Computed values

At the r2SCAN level, CsVN2 (space group Fd-3m) (at 300 K) shows a median free path (heat carriers) of 5.6 nm, a median speed (heat carriers) of 5.0 km/s and a median lifetime (heat carriers) of 0.93 ps.
According to r2SCAN+SOC, n-type carriers in cubic CDy₃In (space group Pm3̄m, cubic) (remark: The undoped crystal's own electrons and holes change the coefficient by 10 μV/K or more up to 10²⁰ per cm³ at 300 K, up to 10²⁰ at 600 K and up to 10²¹ at 900 K, and the second set's often at heavier doping and lower temperature too. Those values hang on the overlap, and on giving electrons and holes the same relaxation time. r2SCAN can close a real gap. In the DFT code and without spin-orbit coupling, HSE06 gives these bands no gap) has a Seebeck coefficient at 600 K (doping 1e+18 per cm³) of -33 μV/K, a Seebeck coefficient at 600 K (doping 1e+19 per cm³) of -36 μV/K, a Seebeck coefficient at 600 K (doping 1e+20 per cm³) of -59 μV/K and a Seebeck coefficient at 600 K (doping 1e+21 per cm³) of -69 μV/K.
According to r2SCAN+U, rhombohedral B₂MnO₆Sn (space group R3̄, rhombohedral) (600 K) has a lattice thermal conductivity (a) of 6.1 W/(m K), a lattice thermal conductivity (b) of 6.1 W/(m K) and a lattice thermal conductivity (c) of 3.9 W/(m K).
According to r2SCAN+U, rhombohedral Ca₃MnO₆Zn (space group R3̄c, rhombohedral) (600 K) has a lattice thermal conductivity (a) of 1.8 W/(m K), a lattice thermal conductivity (b) of 1.8 W/(m K) and a lattice thermal conductivity (c) of 3.0 W/(m K).
According to r2SCAN, monoclinic InLiO₇P₂ (space group P2₁, monoclinic) (300 K) has a lattice thermal conductivity within one 100 nm grain (a) of 2.1 W/(m K), a lattice thermal conductivity within one 100 nm grain (b) of 1.9 W/(m K) and a lattice thermal conductivity within one 100 nm grain (c) of 2.0 W/(m K).
At the HSE06+SOC level, free holes in orthorhombic O₄SeSiY₂ (space group Pbcm, orthorhombic) shows a highest power factor over relaxation time (300 K) of 30 ×10¹⁰ W/(m K² s), a highest power factor over relaxation time (600 K) of 49 ×10¹⁰ W/(m K² s) and a highest power factor over relaxation time (900 K) of 61 ×10¹⁰ W/(m K² s).
According to r2SCAN, tetragonal O₄SiZr (space group I4₁/amd, tetragonal) (300 K) has a median free path (heat carriers) of 55 nm, a median speed (heat carriers) of 4.4 km/s and a median lifetime (heat carriers) of 11 ps.
According to r2SCAN+SOC, AgNbTeO6 (space group P-31c) (remark: The undoped crystal's own electrons and holes change the coefficient by 10 μV/K or more up to 10¹⁸ per cm³ at 600 K and up to 10¹⁹ at 900 K, and the second set's often at heavier doping and lower temperature too. Those values, of which some even have their sign reversed, hang on the gap, and on giving electrons and holes the same relaxation time. r2SCAN usually makes a gap too narrow. HSE06 gives these bands a gap of 1.99 eV) has a undoped Seebeck coefficient with scattering by density of states (600 K) of -720 μV/K and a undoped Seebeck coefficient with scattering by density of states (900 K) of -503 μV/K.
According to r2SCAN+U and HSE06, double perovskite CoLa₂O₆Pt has an electronic permittivity of 5.41, an ionic permittivity of 13.1, a refractive index of 2.33, a birefringence of 0.024, a reflectance below the gap of 0.159 and an electronic polarisability of 18.0 Å³ per formula unit.
According to r2SCAN+U+rVV10, monoclinic NH₄Ni(HCO₂)Cl₂ (space group C2/c, monoclinic) has a volume of 11.3 Å³/atom.
According to r2SCAN, Mg2InNbN4 (space group Pmn21) has an electron Frohlich coupling of 1.44, an electron polaron binding of 117 meV, an electron polaron mass of 1.8 m_e and a mean longitudinal polar phonon of 80 meV.
According to r2SCAN+rVV10, tetragonal PrRbTe₄ (space group P4/nbm, tetragonal) (remark: without LO-TO splitting) has a highest zone-center phonon frequency of 180 cm-1.
At the r2SCAN level, Sr3HoRhO6 (space group R-3c) shows a static dielectric constant of 13.2.
According to HSE06, the Zn 2p3/2 core level of LiNbO3-type GeO₃Zn has a binding energy from the valence band top of 1016.25 eV.
At the r2SCAN level, Ba2Ca(BO3)2 (space group C2/m) (remark: without LO-TO splitting) shows a highest zone-center phonon frequency of 1228 cm-1.
According to r2SCAN+SOC, free holes in hexagonal AuInS₂ (space group P6₃/mmc, hexagonal) (remark: The undoped crystal's own electrons and holes change the coefficient by 10 μV/K or more up to 10¹⁸ per cm³ at 900 K, and the second set's often at heavier doping and lower temperature too. Those values hang on the gap, and on giving electrons and holes the same relaxation time. r2SCAN usually makes a gap too narrow. HSE06 gives these bands a gap of 1.82 eV) has a Seebeck coefficient at 900 K (doping 1e+18 per cm³) of 757 μV/K, a Seebeck coefficient at 900 K (doping 1e+19 per cm³) of 569 μV/K, a Seebeck coefficient at 900 K (doping 1e+20 per cm³) of 371 μV/K and a Seebeck coefficient at 900 K (doping 1e+21 per cm³) of 176 μV/K.
At the r2SCAN level, laurionite-type BaClHO shows a calculated least direct gap of 5.67 eV.
At the r2SCAN level, tetragonal BCu₂GaSe₄ (space group I4̄, tetragonal) (remark: signs depend on the cell's orientation) shows a piezoelectric stress coefficient (e14) of -0.03 C/m², a piezoelectric stress coefficient (e15) of 0.01 C/m², a piezoelectric stress coefficient (e31) of -0.05 C/m² and a piezoelectric stress coefficient (e36) of 0.10 C/m².
At the r2SCAN+rVV10 level, rhombohedral ClHLu (space group R3̄m, rhombohedral) shows a calculated band gap of 0.00 eV.
According to HSE06+SOC, Bi3AsSe3 (space group P21/m) has a undoped Seebeck coefficient with scattering by density of states (300 K) of -5 μV/K, a undoped Seebeck coefficient with scattering by density of states (600 K) of -10 μV/K and a undoped Seebeck coefficient with scattering by density of states (900 K) of -23 μV/K.
At the r2SCAN level, monoclinic B₃H₄Na₃O₈ (space group Cc, monoclinic) (remark: signs depend on the cell's orientation) shows a piezoelectric stress coefficient (e11) of -0.45 C/m², a piezoelectric stress coefficient (e12) of -0.16 C/m², a piezoelectric stress coefficient (e13) of -0.44 C/m², a piezoelectric stress coefficient (e15) of -0.07 C/m², a piezoelectric stress coefficient (e24) of 0.01 C/m² and a piezoelectric stress coefficient (e26) of -0.18 C/m².
According to HSE06, hexagonal AgAl₂AuO₄ (space group P6̄m2, hexagonal) has an electronic permittivity of 5.91, a refractive index of 2.43, a birefringence of 0.346, a reflectance below the gap of 0.174 and an electronic polarisability of 13.1 Å³ per formula unit.
At the r2SCAN level, cubic C₃Hf₄N (space group Pm3̄m, cubic) shows a root mean square Fermi speed of 0.86 ×10⁶ m/s, a coupling weighted logarithmic mean phonon energy of 36 meV, a coupling weighted root mean square phonon energy of 51 meV, a lambda times mean square phonon energy of 880 meV², a phonon energy below which half of lambda lies of 58 meV and a highest phonon energy of 90 meV.
At the r2SCAN level, tetragonal Ba₄O₁₅Sn₅Sr (space group P4/mmm, tetragonal) shows a highest polar longitudinal frequency of 796 cm-1.